DFT results

Within SevenNet-0 (machine-learned potential), tetragonal Ni$_{5}$AgSe (No. 123) is found to have a Voigt–Reuss–Hill shear modulus of 42.51 GPa, a Young's modulus E in the Hill approximation of 116.1 GPa, a C$_{11}$ of 171.7 GPa, a C$_{12}$ of 116.3 GPa, a C$_{13}$ of 130.0 GPa and a C$_{33}$ of 220.9 GPa. Cu2SnS2Se (Cmc21) was studied in r²SCAN, where its Voigt–Reuss–Hill shear modulus equals 27.33 GPa, its Young's modulus E in the Hill approximation equals 72.45 GPa, its polycrystalline Poisson's ratio ν (Hill average) equals 0.326, its longitudinal wave velocity of the polycrystalline aggregate equals 4.545 km/s, its transverse elastic wave velocity in the polycrystal equals 2.312 km/s and its Debye temperature (elastic) equals 279.4 K. triclinic C$_{6}$H$_{28}$N$_{6}$S$_{6}$Pb$_{2}$ (No. 2) was studied in MACE-MPA-0 (machine-learned potential), where its Voigt–Reuss–Hill shear modulus equals 4.08 GPa, its Young's modulus E in the Hill approximation equals 11.04 GPa, its polycrystalline Poisson's ratio ν (Hill average) equals 0.352, its longitudinal wave velocity of the polycrystalline aggregate equals 2.837 km/s, its transverse elastic wave velocity in the polycrystal equals 1.355 km/s and its Debye temperature (elastic) equals 196.5 K. monoclinic Ca$_{2}$Ag$_{2}$ZrSe$_{4}$S (No. 8) was studied in SevenNet-0 (machine-learned potential), where its Voigt–Reuss–Hill shear modulus equals 18.41 GPa, its Young's modulus E in the Hill approximation equals 49.06 GPa, its polycrystalline Poisson's ratio ν (Hill average) equals 0.332, its longitudinal wave velocity of the polycrystalline aggregate equals 3.788 km/s, its transverse elastic wave velocity in the polycrystal equals 1.899 km/s and its Debye temperature (elastic) equals 220.1 K. Within PET-OMat-S (machine-learned potential), monoclinic Zr$_{2}$Ti$_{2}$Ge$_{3}$ (No. 12) is found to have a Voigt–Reuss–Hill shear modulus of 19.56 GPa, a Young's modulus E in the Hill approximation of 52.26 GPa, a polycrystalline Poisson's ratio ν (Hill average) of 0.336, a longitudinal wave velocity of the polycrystalline aggregate of 3.693 km/s, a transverse elastic wave velocity in the polycrystal of 1.835 km/s and a Debye temperature (elastic) of 224.9 K. Within SevenNet-0 (machine-learned potential), rhombohedral MgSnCl$_{6}$ (No. 148) is found to have a Voigt–Reuss–Hill shear modulus of 16.23 GPa, a Young's modulus E in the Hill approximation of 38.31 GPa, a C$_{11}$ of 33.40 GPa, a C$_{12}$ of 3.38 GPa, a C$_{13}$ of 15.65 GPa and a C$_{33}$ of 59.28 GPa. Within MACE-MPA-0 (machine-learned potential), Ti4InC2O (P-6m2) is found to have a Voigt–Reuss–Hill shear modulus of 78.67 GPa, a Young's modulus E in the Hill approximation of 202.5 GPa, a C$_{11}$ of 292.6 GPa, a C$_{12}$ of 98.66 GPa, a C$_{13}$ of 83.06 GPa and a C$_{33}$ of 313.4 GPa. Within Stillinger-Weber (force field), monoclinic ordered Cd$_{0.8}$Hg$_{0.2}$Te$_{0.4}$Se$_{0.6}$ (No. 8) is found to have a Voigt–Reuss–Hill shear modulus of 23.04 GPa, a Young's modulus E in the Hill approximation of 59.57 GPa, a polycrystalline Poisson's ratio ν (Hill average) of 0.293, a longitudinal wave velocity of the polycrystalline aggregate of 3.538 km/s, a transverse elastic wave velocity in the polycrystal of 1.915 km/s and a Debye temperature (elastic) of 204.3 K. Within SevenNet-l3i5 (machine-learned potential), trigonal PbCo$_{2}$F$_{6}$ (No. 162) is found to have a Voigt–Reuss–Hill shear modulus of 20.19 GPa, a Young's modulus E in the Hill approximation of 54.76 GPa, a C$_{11}$ of 96.87 GPa, a C$_{12}$ of 57.54 GPa, a C$_{13}$ of 50.83 GPa and a C$_{33}$ of 69.97 GPa. Within MACE-MPA-0 (machine-learned potential), FePdS2 (P-6m2) (on the lattice of VPdS2) is found to have a Voigt–Reuss–Hill shear modulus of 28.48 GPa, a Young's modulus E in the Hill approximation of 73.29 GPa, a C$_{11}$ of 65.81 GPa, a C$_{12}$ of 32.39 GPa, a C$_{13}$ of 37.20 GPa and a C$_{33}$ of 249.2 GPa. Within vdW-DF3-opt2, monoclinic gold monosulfide (No. 14) is found to have a Voigt–Reuss–Hill shear modulus of 18.92 GPa, a Young's modulus E in the Hill approximation of 50.51 GPa, a polycrystalline Poisson's ratio ν (Hill average) of 0.335, a longitudinal wave velocity of the polycrystalline aggregate of 2.859 km/s and a transverse elastic wave velocity in the polycrystal of 1.423 km/s. rhombohedral Zr$_{3}$TaMo$_{8}$ (No. 160) was studied in SevenNet-0 (machine-learned potential), where its Voigt–Reuss–Hill shear modulus equals 29.69 GPa, its Young's modulus E in the Hill approximation equals 84.85 GPa, its C$_{11}$ equals 243.1 GPa, its C$_{12}$ equals 179.9 GPa, its C$_{13}$ equals 174.9 GPa and its C$_{33}$ equals 242.5 GPa. tetragonal Lu$_{3}$O$_{4}$I (No. 123) was studied in PET-MAD-S 1.6 (machine-learned potential), where its Voigt–Reuss–Hill shear modulus equals 42.13 GPa, its Young's modulus E in the Hill approximation equals 107.9 GPa, its C$_{11}$ equals 206.7 GPa, its C$_{12}$ equals 64.17 GPa, its C$_{13}$ equals 18.86 GPa and its C$_{33}$ equals 144.8 GPa. Within PET-OMAD-S (machine-learned potential), tetragonal IrRh$_{6}$Cd (No. 123) is found to have a Voigt–Reuss–Hill shear modulus of 131.3 GPa, a Young's modulus E in the Hill approximation of 336.4 GPa, a C$_{11}$ of 410.9 GPa, a C$_{12}$ of 186.7 GPa, a C$_{13}$ of 186.9 GPa and a C$_{33}$ of 367.5 GPa. trigonal sodium aluminum tungstate (No. 164) was studied in GGA-PBEsol, where its Voigt–Reuss–Hill shear modulus equals 27.34 GPa, its Young's modulus E in the Hill approximation equals 70.37 GPa, its C$_{11}$ equals 148.1 GPa, its C$_{12}$ equals 72.30 GPa and its C$_{13}$ equals 24.36 GPa. orthorhombic Y$_{3}$Ni$_{4}$Si$_{4}$ (No. 71) was studied in MACE-MPA-0 (machine-learned potential), where its Voigt–Reuss–Hill shear modulus equals 73.99 GPa, its Young's modulus E in the Hill approximation equals 184.5 GPa, its polycrystalline Poisson's ratio ν (Hill average) equals 0.247, its longitudinal wave velocity of the polycrystalline aggregate equals 6.205 km/s, its transverse elastic wave velocity in the polycrystal equals 3.598 km/s and its Debye temperature (elastic) equals 469.7 K. Within EAM (force field), rhombohedral NiCu$_{6}$ (No. 148) is found to have a Voigt–Reuss–Hill shear modulus of 55.08 GPa, a Young's modulus E in the Hill approximation of 145.6 GPa, a C$_{11}$ of 229.8 GPa, a C$_{12}$ of 98.32 GPa, a C$_{13}$ of 79.71 GPa and a C$_{33}$ of 247.1 GPa. Cr4RhPt (F-43m) was studied in PET-OMat-S (machine-learned potential), where its Voigt–Reuss–Hill shear modulus equals 100.8 GPa, its Young's modulus E in the Hill approximation equals 263.6 GPa, its C$_{11}$ equals 358.8 GPa, its C$_{12}$ equals 163.0 GPa, its C$_{44}$ equals 102.8 GPa and its polycrystalline Poisson's ratio ν (Hill average) equals 0.307. monoclinic HgScAlSe$_{2}$Te$_{2}$ (No. 5) was studied in MACE-MPA-0+D3(BJ) (machine-learned potential), where its Voigt–Reuss–Hill shear modulus equals 12.26 GPa, its Young's modulus E in the Hill approximation equals 32.06 GPa, its polycrystalline Poisson's ratio ν (Hill average) equals 0.307, its longitudinal wave velocity of the polycrystalline aggregate equals 2.857 km/s, its transverse elastic wave velocity in the polycrystal equals 1.507 km/s and its Debye temperature (elastic) equals 161.2 K. orthorhombic Cu$_{2}$Pd$_{2}$In$_{3}$Sn (No. 25) was studied in MACE-MPA-0 (machine-learned potential), where its Voigt–Reuss–Hill shear modulus equals 20.73 GPa, its Young's modulus E in the Hill approximation equals 56.79 GPa, its polycrystalline Poisson's ratio ν (Hill average) equals 0.370, its longitudinal wave velocity of the polycrystalline aggregate equals 3.363 km/s, its transverse elastic wave velocity in the polycrystal equals 1.528 km/s and its Debye temperature (elastic) equals 193.0 K. Within SevenNet-l3i5 (machine-learned potential), Li2CaMgBr6 (R3) is found to have a Voigt–Reuss–Hill shear modulus of 11.21 GPa, a Young's modulus E in the Hill approximation of 29.20 GPa, a C$_{11}$ of 39.00 GPa, a C$_{12}$ of 17.21 GPa, a C$_{13}$ of 16.63 GPa and a C$_{33}$ of 43.40 GPa. Within PET-OMat-S (machine-learned potential), tetragonal Hf$_{2}$Al (No. 139) is found to have a Voigt–Reuss–Hill shear modulus of 42.80 GPa, a Young's modulus E in the Hill approximation of 113.4 GPa, a C$_{11}$ of 126.8 GPa, a C$_{12}$ of 93.47 GPa, a C$_{13}$ of 102.2 GPa and a C$_{33}$ of 120.2 GPa. trigonal Fe$_{9}$Al$_{2}$In (No. 164) was studied in PET-OMat-S (machine-learned potential), where its Voigt–Reuss–Hill shear modulus equals 53.29 GPa, its Young's modulus E in the Hill approximation equals 141.3 GPa, its C$_{11}$ equals 250.8 GPa, its C$_{12}$ equals 92.86 GPa, its C$_{13}$ equals 63.05 GPa and its C$_{33}$ equals 279.7 GPa. orthorhombic Au$_{3}$Sn (No. 59) was studied in MACE-MPA-0 (machine-learned potential), where its Voigt–Reuss–Hill shear modulus equals 7.47 GPa, its Young's modulus E in the Hill approximation equals 21.82 GPa, its polycrystalline Poisson's ratio ν (Hill average) equals 0.461, its longitudinal wave velocity of the polycrystalline aggregate equals 2.627 km/s, its transverse elastic wave velocity in the polycrystal equals 0.707 km/s and its Debye temperature (elastic) equals 88.89 K. orthorhombic CaTl$_{2}$Bi$_{2}$ (No. 63) was studied in PET-MAD-S 1.6 (machine-learned potential) (remark: doubtful: it relaxed to a cell whose proportions differ from the given one's by over 8%), where its Voigt–Reuss–Hill shear modulus equals 11.22 GPa, its Young's modulus E in the Hill approximation equals 29.75 GPa, its energy per atom referenced to the P63/mmc structure equals -82.23 meV atom⁻¹, its polycrystalline Poisson's ratio ν (Hill average) equals 0.326, its longitudinal wave velocity of the polycrystalline aggregate equals 2.180 km/s and its transverse elastic wave velocity in the polycrystal equals 1.107 km/s. Within MACE-MPA-0 (machine-learned potential), FeCo2Ni2 (R3m) is found to have a Voigt–Reuss–Hill shear modulus of 85.03 GPa, a Young's modulus E in the Hill approximation of 221.0 GPa, a C$_{11}$ of 324.1 GPa, a C$_{12}$ of 125.3 GPa, a C$_{13}$ of 98.89 GPa and a C$_{33}$ of 360.9 GPa. orthorhombic Ba$_{2}$CuAsBi (No. 36) was studied in MACE-MPA-0 (machine-learned potential), where its Voigt–Reuss–Hill shear modulus equals 16.03 GPa, its Young's modulus E in the Hill approximation equals 40.90 GPa, its polycrystalline Poisson's ratio ν (Hill average) equals 0.276, its longitudinal wave velocity of the polycrystalline aggregate equals 2.948 km/s, its transverse elastic wave velocity in the polycrystal equals 1.640 km/s and its Debye temperature (elastic) equals 166.8 K. Within PET-OMat-S (machine-learned potential), orthorhombic Sr$_{3}$SnH$_{2}$ (No. 63) is found to have a Voigt–Reuss–Hill shear modulus of 18.84 GPa, a Young's modulus E in the Hill approximation of 46.49 GPa, a polycrystalline Poisson's ratio ν (Hill average) of 0.234, a longitudinal wave velocity of the polycrystalline aggregate of 3.731 km/s, a transverse elastic wave velocity in the polycrystal of 2.198 km/s and a Debye temperature (elastic) of 241.1 K. rhombohedral LaHfP$_{2}$ (No. 166) was studied in PET-MAD-S 1.6 (machine-learned potential), where its Voigt–Reuss–Hill shear modulus equals 65.32 GPa, its Young's modulus E in the Hill approximation equals 160.4 GPa, its C$_{11}$ equals 174.0 GPa, its C$_{12}$ equals 43.20 GPa, its C$_{13}$ equals 70.59 GPa and its C$_{33}$ equals 168.7 GPa. Within rVV10, triclinic C$_{50}$H$_{48}$N$_{6}$S$_{2}$ (No. 2) is found to have a Voigt–Reuss–Hill shear modulus of 3.89 GPa, a Young's modulus E in the Hill approximation of 10.41 GPa and a polycrystalline Poisson's ratio ν (Hill average) of 0.336. monoclinic ordered MnGe$_{2}$Se$_{0.5}$Te$_{2.5}$ (No. 12) was studied in SevenNet-0 (machine-learned potential) (remark: not the ground state), where its Voigt–Reuss–Hill shear modulus equals 24.41 GPa, its Young's modulus E in the Hill approximation equals 61.31 GPa, its polycrystalline Poisson's ratio ν (Hill average) equals 0.256, its longitudinal wave velocity of the polycrystalline aggregate equals 3.522 km/s, its transverse elastic wave velocity in the polycrystal equals 2.017 km/s and its Debye temperature (elastic) equals 225.9 K. Within MACE-MPA-0 (machine-learned potential), orthorhombic Fe$_{5}$Ga (No. 65) is found to have a Voigt–Reuss–Hill shear modulus of 76.19 GPa, a Young's modulus E in the Hill approximation of 199.5 GPa, a polycrystalline Poisson's ratio ν (Hill average) of 0.309, a longitudinal wave velocity of the polycrystalline aggregate of 5.891 km/s, a transverse elastic wave velocity in the polycrystal of 3.098 km/s and a Debye temperature (elastic) of 448.5 K.